Relaxed structures from a DFT study of these cases:
- an O vacancy with added H near the interface of amorphous ZrO2 on amorphous Al2O3
- an O vacancy near the interface of amorphous ZrO2 on amorphous Al2O3

They can include metastable forms and reference structures, such as a clean host or a free molecule. Learned potentials proposed many of the starting structures, and made any amorphous part.

A periodic cell (Al52HO157Zr40, net moment 1 μB), relaxed in r2SCAN:
250
Lattice="11 0 0 0 11 0 0 0 23.5601" pbc="T T T"
O 0.702 4.496 0.123
Zr 0.025 6.545 0.149
Al 3.282 7.119 0.058
Zr 4.612 2.259 0.419
Zr 1.113 9.454 0.363
O 2.31 0.141 0.549
O 9.605 3.085 0.503
O 3.725 5.393 0.526
O 7.09 7.228 0.502
Zr 8.117 1.794 0.809
Zr 4.481 9.971 0.998
O 10.103 8.266 1.051
Zr 8.05 8.876 1.065
O 1.671 7.539 1.241
O 4.386 7.755 1.38
O 8.582 10.931 1.413
O 7.449 4.957 1.587
O 0.844 1.92 1.652
O 6.31 9.785 1.728
Zr 5.364 5.774 1.854
O 4.345 1.072 1.98
O 5.003 3.664 1.987
O 10.237 5.844 2.106
Zr 0.001 3.786 2.151
O 0.779 9.786 2.377
O 6.971 1.63 2.59
O 3.346 9.861 2.659
Zr 2.081 0.572 2.752
O 1.632 4.289 3.038
Zr 10.688 8.005 3.055
O 8.511 8.936 3.115
Zr 3.008 7.915 3.207
O 6.668 6.7 3.347
Zr 8.288 5.33 3.407
O 3.967 6.126 3.351
Zr 7.419 10.775 3.376
Zr 5.172 2.381 3.589
O 9.491 3.566 3.566
O 1.315 7 3.859
O 3.314 1.538 4.126
O 6.947 3.918 4.215
O 9.022 0.667 4.274
O 0.965 0.726 4.444
O 9.42 6.942 4.386
O 6.116 9.614 4.471
Zr 2.641 5.014 4.578
O 4.386 3.907 4.672
Zr 7.476 7.95 4.876
O 10.988 8.927 4.943
Zr 8.361 2.482 5.034
O 3.483 8.442 5.082
O 6.434 1.489 5.172
Zr 10.434 10.777 5.538
O 1.806 3.406 5.618
O 7.538 5.976 5.677
O 8.593 9.509 5.721
Zr 5.813 4.769 5.949
Zr 2.319 1.413 5.963
Zr 10.871 7.146 6.104
Zr 4.78 9.481 6.149
O 1.58 5.927 6.156
O 10.082 1.979 6.267
O 10.184 5.159 6.285
O 4.125 0.455 6.393
O 4.146 5.933 6.383
O 7.719 3.453 6.714
O 6.495 8.331 6.658
O 1.292 10.852 6.763
O 4.873 3.307 7.181
Zr 0.745 4.118 7.203
Zr 5.797 1.462 7.387
O 7.827 0.809 7.543
Zr 8.494 5.228 7.536
O 1.107 8.09 7.462
Zr 2.888 6.9 7.649
Zr 7.834 9.693 7.597
O 9.951 10.467 7.611
O 9.395 7.289 7.683
O 1.635 2.322 7.908
O 6.428 5.37 7.923
O 3.782 8.737 7.87
O 5.861 10.398 7.96
Zr 9.586 1.606 8.23
O 10.037 3.724 8.429
O 1.498 5.472 8.543
Zr 0.786 9.863 8.475
Zr 5.121 4.309 9.009
O 4.144 1.088 9.123
O 6.273 2.495 9.133
O 4.029 6.088 9.372
O 0.062 0.765 9.52
O 8.403 9.278 9.514
O 8.599 5.55 9.57
Zr 4.393 9.924 9.558
O 3.258 3.649 9.739
Zr 2.239 1.764 9.818
O 2.246 10.44 9.778
Zr 9.48 7.421 9.92
O 8.955 2.149 10.101
O 0.042 8.74 10.065
O 5.842 8.488 10.249
O 2.234 7.427 10.382
Zr 2.142 5.312 10.47
Zr 9.626 4.033 10.605
O 0.864 3.668 10.656
Zr 5.42 1.837 10.835
O 5.827 10.921 10.845
O 5.625 4.077 11.024
O 10.659 6.044 11.096
Zr 4.344 7.376 11.076
Zr 7.328 9.603 11.239
Zr 10.197 0.826 11.444
O 3.587 1.735 11.522
O 8.417 7.766 11.592
Zr 1.544 8.966 11.626
O 3.642 9.211 11.591
O 1.241 1.389 11.803
O 8.227 0.362 11.954
O 8.301 4.407 12.17
O 3.205 5.891 12.202
O 10.164 2.699 12.259
H 6.212 6.609 12.333
O 10.897 10.082 12.337
Al 0.866 3.155 12.391
Al 6.617 4.095 12.411
O 6.402 2.286 12.823
Al 10.793 6.272 12.87
Al 2.686 1.214 12.959
Al 7.558 7.271 13.143
O 1.125 7.463 13.065
O 0.653 4.762 13.232
O 7.022 9.054 13.2
Al 8.141 1.367 13.487
O 2.066 10.473 13.453
O 2.173 2.878 13.591
O 9.137 6.308 13.703
O 4.227 0.647 13.799
Al 2.753 6.582 13.811
O 9.803 0.751 13.895
O 6.662 4.669 14.066
Al 0.287 10.677 14.089
Al 8.466 4.604 14.192
O 3.539 8.186 14.165
Al 5.581 1.595 14.312
Al 3.571 10.012 14.419
O 8.626 2.842 14.452
O 6.974 0.521 14.599
O 4.392 5.884 14.65
Al 6.849 9.749 14.816
Al 1.503 4.076 14.859
O 6.776 7.275 14.93
O 0.826 1.19 15.126
Al 10.203 2.123 15.115
Al 4.914 7.551 15.189
Al 5.419 4.661 15.309
O 1.954 5.811 15.255
O 5.191 9.502 15.42
O 10.779 9.64 15.422
O 5.217 2.857 15.513
O 10.8 3.837 15.506
O 8.187 9.214 15.836
O 3.057 10.79 15.947
O 8.429 5.21 15.991
Al 8.178 7.348 16.11
Al 2.175 1.323 16.241
O 2.372 3.182 16.184
O 9.951 7.095 16.406
O 9.601 1.226 16.516
Al 10.226 5.198 16.63
Al 9.312 10.423 16.558
Al 0.041 8.456 16.702
O 4.315 7.372 16.855
Al 2.251 6.246 16.991
O 5.845 4.896 17.065
Al 4.342 10.314 17.164
Al 5.482 2.429 17.292
O 1.617 7.918 17.332
O 5.274 0.759 17.393
O 7.226 2.852 17.525
Al 7.631 4.653 17.514
O 0.703 5.506 17.543
O 7.34 7.176 17.689
Al 8.476 1.654 17.764
O 10.326 9.691 17.834
O 8.002 10.974 17.822
O 2.467 1.534 17.946
Al 2.519 3.377 17.969
Al 5.597 7.639 18.01
O 9.568 4.368 18.122
O 3.176 5.178 18.079
O 5.534 9.365 18.2
O 2.972 10.067 18.385
O 4.389 3.163 18.575
Al 4.887 4.982 18.636
Al 2.13 8.653 18.867
Al 6.893 10.22 18.916
O 1.143 3.535 19.135
Al 0.131 5.039 19.22
O 9.101 2.058 19.329
O 7.593 5.113 19.251
Al 2.665 0.493 19.447
O 5.298 6.586 19.364
Al 10.676 10.368 19.433
Al 7.993 6.951 19.461
O 0.837 0.623 19.744
O 9.724 6.847 19.656
O 7.651 8.832 19.718
Al 8.793 3.838 19.782
O 0.679 8.979 19.838
O 3.045 7.909 20.147
O 1.114 6.233 20.155
O 6.676 0.421 20.274
Al 0.973 2.296 20.387
O 5.325 4.428 20.445
O 2.726 1.988 20.473
Al 3.955 3.203 20.568
Al -0.001 7.544 20.594
O 9.426 10.781 20.576
Al 8.237 1.276 20.722
O 10.238 4.239 20.737
O 3.733 10.623 20.75
Al 2.682 6.299 20.986
O 7.818 3.044 21.066
Al 5.697 6.072 21.178
O 7.251 6.937 21.183
O 2.96 4.516 21.325
Al 5.252 0.286 21.44
Al 7.226 8.674 21.424
Al 3.948 8.867 21.371
O 5.044 2.218 21.582
O 5.643 9.355 21.711
Al 6.35 3.458 21.842
O 4.304 6.944 21.928
O 0.411 2.394 22.087
O 0.045 8.061 22.296
Al 9.495 10.618 22.328
O 8.425 0.998 22.49
Al 10.32 3.844 22.542
O 6.343 5.063 22.604
O 1.932 6.34 22.637
O 8.385 9.274 22.604
O 9.391 5.491 22.934
O 3.092 8.916 23.02
Al 2.464 4.536 23.097
O 0.031 10.947 23.074
O 5.095 0.362 23.215
O 2.73 2.765 23.42
Al 1.245 1.519 23.478
O 6.562 2.7 23.498
Al 7.729 5.682 23.515

A periodic cell (Al52HO157Zr40, charge -1), relaxed in r2SCAN:
250
Lattice="11 0 0 0 11 0 0 0 23.5601" pbc="T T T"
O 0.697 4.508 0.128
Zr 0.014 6.558 0.148
Al 3.275 7.129 0.063
Zr 4.619 2.253 0.414
Zr 1.105 9.463 0.381
O 9.598 3.092 0.508
O 3.716 5.402 0.533
O 7.085 7.247 0.505
O 2.301 0.149 0.562
Zr 8.118 1.783 0.81
O 10.098 8.285 1.049
Zr 4.483 9.976 1.028
Zr 8.037 8.912 1.069
O 1.665 7.543 1.248
O 4.377 7.762 1.396
O 8.601 10.93 1.396
O 7.43 4.974 1.591
O 0.846 1.939 1.657
O 6.308 9.813 1.76
Zr 5.344 5.782 1.867
O 4.329 1.069 1.98
O 4.996 3.661 1.991
O 10.221 5.862 2.106
Zr 0.002 3.808 2.155
O 0.768 9.795 2.392
O 6.946 1.599 2.561
O 3.333 9.862 2.689
Zr 2.089 0.594 2.758
O 1.609 4.311 3.084
Zr 10.648 8.027 3.062
O 8.499 8.935 3.116
Zr 2.977 7.919 3.237
Zr 8.277 5.33 3.409
O 3.937 6.128 3.359
O 6.642 6.699 3.363
Zr 7.418 10.781 3.467
Zr 5.185 2.376 3.585
O 9.493 3.594 3.569
O 1.265 7.04 3.895
O 3.3 1.59 4.111
O 9.089 0.727 4.176
O 6.938 3.904 4.21
O 9.392 6.945 4.39
O 0.99 0.734 4.464
O 6.053 9.549 4.454
Zr 2.661 4.999 4.623
O 4.406 3.903 4.69
Zr 7.46 7.94 4.869
Zr 8.366 2.49 5.025
O 10.907 8.943 4.97
O 6.515 1.403 5.106
O 3.433 8.4 5.13
Zr 10.415 10.825 5.521
O 8.463 9.678 5.635
O 1.83 3.396 5.66
O 7.531 5.961 5.677
Zr 2.346 1.394 5.983
Zr 5.822 4.756 5.981
Zr 10.888 7.152 6.103
O 1.595 5.921 6.181
Zr 4.777 9.442 6.151
O 4.165 0.41 6.264
O 10.036 1.942 6.277
O 10.196 5.168 6.29
O 4.157 5.923 6.414
O 7.719 3.454 6.707
O 6.516 8.296 6.659
O 1.294 10.85 6.777
O 4.888 3.273 7.195
Zr 0.744 4.129 7.229
Zr 5.765 1.426 7.465
Zr 8.503 5.248 7.543
O 1.11 8.082 7.473
O 9.369 7.326 7.646
Zr 7.827 9.686 7.582
O 9.925 10.448 7.569
O 7.796 0.806 7.667
Zr 2.892 6.89 7.705
O 1.559 2.312 7.912
O 5.838 10.352 7.907
O 6.442 5.327 7.957
O 3.784 8.735 7.975
Zr 9.568 1.613 8.269
O 10.007 3.738 8.421
Zr 0.73 9.859 8.472
O 1.544 5.443 8.571
O 4.001 1.025 8.82
Zr 5.141 4.246 9.053
O 6.208 2.432 9.226
O 4.077 6.035 9.385
O 10.986 0.714 9.534
O 8.419 9.29 9.504
Zr 4.323 10.093 9.536
O 8.609 5.591 9.579
Zr 2.273 1.783 9.769
O 3.269 3.63 9.793
O 2.199 10.466 9.758
Zr 9.422 7.439 10.012
O 0.054 8.692 10.073
O 8.98 2.179 10.151
O 5.797 8.541 10.213
O 2.325 7.418 10.312
Zr 2.171 5.311 10.519
O 5.889 0.025 10.594
O 0.892 3.65 10.599
Zr 9.653 4.068 10.639
O 5.662 4.069 11.079
O 10.692 6.035 11.104
Zr 4.422 7.358 11.084
Zr 5.691 1.946 11.159
Zr 7.31 9.709 11.186
O 3.772 1.561 11.435
O 3.629 9.246 11.441
Zr 10.205 0.889 11.495
O 8.283 7.81 11.629
Zr 1.552 8.967 11.594
O 1.352 1.394 11.729
O 8.225 0.416 11.949
O 8.286 4.396 12.096
Al 6.617 5.014 12.202
O 3.349 5.929 12.196
O 10.285 2.768 12.312
Al 1.011 3.123 12.343
O 10.934 10.117 12.308
H 5.196 7.724 12.815
Al 2.802 1.153 12.894
Al 10.941 6.177 12.885
O 6.473 2.079 13.002
O 1.209 7.446 12.986
Al 6.934 7.436 12.952
O 1.019 4.768 13.092
O 6.922 9.268 13.147
O 2.096 10.467 13.426
Al 8.106 1.341 13.574
O 2.291 2.78 13.575
O 4.276 0.577 13.834
O 9.521 5.98 13.835
Al 2.782 6.572 13.807
O 9.825 0.754 13.859
O 6.669 4.66 13.989
Al 8.477 4.551 14.07
Al 0.315 10.681 14.081
O 3.395 8.199 14.321
Al 5.617 1.497 14.451
O 8.655 2.826 14.475
Al 3.543 9.997 14.473
O 4.409 5.883 14.664
O 7.045 0.469 14.799
Al 1.602 4.046 14.821
O 6.725 7.391 14.858
Al 6.844 9.69 14.861
O 0.838 1.182 15.12
Al 10.237 2.132 15.09
O 1.976 5.798 15.248
Al 4.851 7.566 15.209
Al 5.461 4.633 15.256
O 10.885 3.825 15.435
O 10.796 9.637 15.4
O 5.231 2.843 15.541
O 5.165 9.493 15.473
O 8.214 9.169 15.842
O 8.386 5.243 15.974
Al 8.184 7.292 16.044
O 3.04 10.799 15.977
Al 2.176 1.332 16.241
O 2.423 3.174 16.179
O 9.95 7.098 16.414
O 9.62 1.222 16.494
Al 10.231 5.208 16.526
Al 9.306 10.418 16.536
Al 0.036 8.455 16.689
O 4.296 7.351 16.885
Al 2.253 6.249 16.98
O 5.836 4.874 17.052
Al 4.338 10.32 17.179
Al 5.486 2.45 17.312
O 1.609 7.916 17.337
O 5.259 0.775 17.399
O 7.234 2.852 17.543
Al 7.635 4.658 17.491
O 0.698 5.496 17.5
Al 8.494 1.657 17.74
O 7.324 7.176 17.652
O 10.337 9.707 17.817
O 8.007 10.978 17.814
O 2.442 1.542 17.954
Al 2.512 3.385 17.968
Al 5.598 7.644 18.007
O 9.57 4.363 18.072
O 3.164 5.179 18.089
O 5.528 9.371 18.216
O 2.967 10.072 18.402
O 4.379 3.167 18.593
Al 4.882 4.991 18.62
Al 2.122 8.653 18.866
Al 6.901 10.222 18.907
O 1.132 3.546 19.128
Al 0.112 5.052 19.171
O 7.6 5.117 19.232
O 9.116 2.05 19.317
O 5.301 6.589 19.363
Al 7.991 6.949 19.43
Al 10.671 10.374 19.421
Al 2.651 0.502 19.455
O 9.722 6.839 19.636
O 7.659 8.828 19.702
O 0.827 0.629 19.76
Al 8.793 3.833 19.752
O 0.667 8.982 19.835
O 1.107 6.23 20.139
O 3.034 7.914 20.155
O 6.676 0.418 20.27
Al 0.959 2.313 20.384
O 5.326 4.434 20.447
O 2.714 2 20.48
Al 3.953 3.209 20.561
Al 10.991 7.54 20.581
O 9.42 10.777 20.57
Al 8.238 1.278 20.706
O 10.226 4.236 20.726
O 3.723 10.631 20.764
O 7.804 3.042 21.035
Al 2.671 6.302 20.981
Al 5.695 6.079 21.173
O 7.254 6.938 21.17
O 2.959 4.522 21.329
Al 5.252 0.283 21.438
Al 7.23 8.673 21.41
Al 3.942 8.872 21.377
O 5.039 2.219 21.583
O 5.644 9.354 21.694
Al 6.349 3.463 21.833
O 4.302 6.95 21.931
O 0.408 2.407 22.093
O 0.026 8.054 22.286
Al 9.492 10.622 22.322
O 8.431 1.01 22.479
Al 10.308 3.851 22.539
O 6.343 5.068 22.602
O 1.926 6.349 22.636
O 8.376 9.283 22.597
O 9.382 5.496 22.938
O 3.089 8.923 23.032
Al 2.461 4.543 23.097
O 0.032 10.95 23.069
O 5.093 0.352 23.219
O 2.733 2.773 23.426
Al 1.242 1.53 23.481
O 6.563 2.702 23.491
Al 7.718 5.699 23.518

A periodic cell (Al52HO157Zr40, charge -1), relaxed in r2SCAN:
250
Lattice="11 0 0 0 11 0 0 0 23.5601" pbc="T T T"
O 0.697 4.503 0.129
Al 3.276 7.127 0.074
Zr 0.013 6.554 0.155
Zr 4.622 2.252 0.415
Zr 1.1 9.461 0.375
O 9.597 3.089 0.507
O 3.721 5.402 0.539
O 7.067 7.239 0.511
O 2.3 0.144 0.556
Zr 8.118 1.776 0.801
O 10.085 8.279 1.045
Zr 4.478 9.976 1.031
Zr 8.025 8.908 1.064
O 1.654 7.544 1.267
O 4.373 7.763 1.405
O 8.6 10.919 1.375
O 7.431 4.974 1.591
O 0.845 1.937 1.653
O 6.303 9.812 1.763
Zr 5.353 5.786 1.869
O 4.325 1.064 1.978
O 4.997 3.66 1.993
O 10.223 5.858 2.106
Zr 0 3.803 2.153
O 0.755 9.804 2.382
O 6.943 1.594 2.539
O 3.324 9.858 2.692
Zr 2.087 0.593 2.754
O 1.615 4.312 3.068
Zr 10.642 8.037 3.052
O 8.497 8.934 3.111
Zr 2.976 7.919 3.252
Zr 8.279 5.331 3.41
O 3.941 6.13 3.366
O 6.645 6.701 3.363
Zr 7.413 10.782 3.47
Zr 5.194 2.371 3.581
O 9.493 3.594 3.565
O 1.256 7.046 3.917
O 9.099 0.728 4.147
O 3.311 1.578 4.111
O 6.938 3.899 4.205
O 9.397 6.948 4.384
O 0.99 0.744 4.453
O 6.049 9.546 4.455
Zr 2.669 4.983 4.609
O 4.408 3.892 4.7
Zr 7.467 7.943 4.87
Zr 8.367 2.48 5.008
O 10.909 8.952 4.956
O 6.53 1.381 5.066
O 3.44 8.406 5.143
Zr 10.415 10.83 5.506
O 1.819 3.393 5.644
O 8.462 9.695 5.619
O 7.54 5.957 5.667
Zr 2.352 1.402 5.973
Zr 5.83 4.747 5.987
Zr 10.935 7.147 6.066
O 1.637 5.916 6.175
Zr 4.785 9.453 6.161
O 4.172 0.425 6.295
O 10.036 1.932 6.256
O 10.229 5.167 6.274
O 4.187 5.929 6.431
O 7.736 3.451 6.696
O 6.523 8.306 6.659
O 1.309 10.854 6.756
O 4.902 3.274 7.212
Zr 0.769 4.136 7.234
Zr 5.752 1.425 7.513
Zr 8.522 5.236 7.514
O 1.128 8.09 7.453
O 7.791 0.817 7.649
O 9.393 7.319 7.615
Zr 7.83 9.707 7.573
O 9.938 10.453 7.563
Zr 2.921 6.901 7.704
O 1.594 2.317 7.91
O 6.458 5.323 7.95
O 5.842 10.346 7.94
O 3.782 8.749 7.974
Zr 9.574 1.614 8.248
O 10.036 3.729 8.404
Zr 0.768 9.876 8.454
O 1.525 5.492 8.563
O 4.033 1.015 8.887
Zr 5.152 4.277 9.071
O 6.214 2.44 9.25
O 4.078 6.05 9.426
O 0.009 0.734 9.516
O 8.615 5.573 9.542
O 8.406 9.289 9.48
Zr 4.331 10.061 9.577
Zr 2.276 1.793 9.792
O 3.265 3.639 9.757
O 2.214 10.464 9.788
Zr 9.494 7.436 9.89
O 0.085 8.715 10.041
O 8.959 2.179 10.111
O 5.779 8.504 10.244
O 2.346 7.449 10.362
Zr 2.191 5.338 10.491
O 0.883 3.704 10.632
Zr 9.626 4.064 10.625
O 5.872 10.982 10.681
O 5.653 4.08 11.096
O 10.662 6.049 11.075
Zr 5.664 1.93 11.156
Zr 4.448 7.37 11.238
Zr 7.32 9.623 11.2
Zr 10.189 0.865 11.461
O 3.736 1.62 11.463
O 8.446 7.8 11.534
O 3.648 9.259 11.515
Zr 1.551 8.979 11.606
O 1.317 1.428 11.742
O 8.225 0.376 11.927
O 8.284 4.415 12.127
Al 6.589 5.049 12.214
O 3.226 5.902 12.237
O 10.216 2.732 12.267
O 10.918 10.113 12.299
Al 0.919 3.172 12.36
Al 2.755 1.213 12.913
Al 10.775 6.259 12.854
O 6.471 2.065 12.986
O 1.096 7.461 13.001
H 5.145 7.687 13.002
Al 7.541 7.295 13.083
O 0.708 4.777 13.205
O 7.189 9.111 13.177
O 2.072 10.494 13.42
Al 8.101 1.319 13.543
O 2.227 2.877 13.557
O 9.145 6.29 13.688
O 4.227 0.623 13.842
Al 2.683 6.59 13.834
O 9.813 0.749 13.865
O 6.614 4.638 13.997
Al 8.396 4.545 14.106
Al 0.301 10.683 14.071
Al 5.615 1.482 14.439
O 3.274 8.2 14.361
O 8.639 2.819 14.461
Al 3.522 9.995 14.452
O 7.033 0.423 14.75
O 4.343 5.847 14.651
Al 1.523 4.062 14.843
Al 6.876 9.632 14.836
O 6.783 7.339 14.907
O 0.837 1.196 15.106
Al 10.212 2.123 15.096
Al 4.863 7.548 15.066
Al 5.4 4.617 15.263
O 1.911 5.797 15.264
O 5.167 9.469 15.347
O 10.795 9.639 15.399
O 10.83 3.818 15.494
O 5.224 2.813 15.555
O 8.22 9.16 15.885
O 8.423 5.201 15.957
O 3.047 10.796 15.974
Al 8.203 7.29 16.072
Al 2.173 1.331 16.238
O 2.389 3.178 16.177
O 9.979 7.07 16.385
O 9.621 1.216 16.504
Al 10.244 5.184 16.598
Al 9.31 10.414 16.552
Al 0.05 8.449 16.678
O 4.311 7.338 16.798
O 5.832 4.871 17.045
Al 2.276 6.256 16.978
Al 4.328 10.302 17.173
Al 5.49 2.421 17.322
O 1.615 7.914 17.344
O 5.275 0.741 17.43
O 7.236 2.849 17.544
Al 7.622 4.667 17.49
O 0.716 5.497 17.541
Al 8.497 1.656 17.749
O 7.351 7.122 17.66
O 10.347 9.691 17.819
O 8.016 10.979 17.824
Al 5.601 7.6 17.937
O 2.45 1.538 17.95
Al 2.508 3.385 17.965
O 9.571 4.372 18.107
O 3.174 5.172 18.084
O 5.542 9.331 18.144
O 2.972 10.063 18.404
O 4.382 3.154 18.591
Al 4.886 4.977 18.621
Al 2.12 8.649 18.873
Al 6.875 10.217 18.879
O 1.136 3.536 19.142
Al 0.124 5.042 19.206
O 7.587 5.103 19.242
O 9.123 2.048 19.322
O 5.301 6.588 19.335
Al 7.981 6.942 19.439
Al 10.67 10.364 19.423
Al 2.655 0.496 19.452
O 9.712 6.848 19.654
O 7.637 8.827 19.685
O 0.829 0.62 19.752
Al 8.786 3.829 19.762
O 0.669 8.977 19.845
O 1.099 6.226 20.17
O 3.031 7.906 20.159
O 6.665 0.406 20.26
Al 0.96 2.296 20.389
O 5.311 4.435 20.444
O 2.714 1.988 20.483
Al 3.945 3.205 20.566
Al 10.985 7.542 20.595
O 9.419 10.767 20.57
Al 8.23 1.264 20.698
O 10.219 4.234 20.737
O 3.721 10.623 20.762
O 7.792 3.027 21.028
Al 2.671 6.299 20.996
Al 5.692 6.079 21.162
O 7.245 6.943 21.169
O 2.952 4.517 21.337
Al 5.248 0.278 21.438
Al 7.223 8.68 21.395
Al 3.94 8.866 21.379
O 5.035 2.217 21.583
O 5.638 9.352 21.697
Al 6.346 3.46 21.831
O 4.301 6.945 21.93
O 0.41 2.402 22.094
O 0.035 8.06 22.298
Al 9.486 10.616 22.325
O 8.422 1.002 22.47
Al 10.31 3.848 22.544
O 6.347 5.066 22.59
O 8.37 9.273 22.591
O 1.93 6.348 22.652
O 9.38 5.498 22.942
O 3.088 8.917 23.036
Al 2.463 4.541 23.107
O 0.029 10.949 23.066
O 5.093 0.35 23.219
O 2.735 2.77 23.43
Al 1.243 1.526 23.48
O 6.563 2.703 23.487
Al 7.714 5.698 23.517
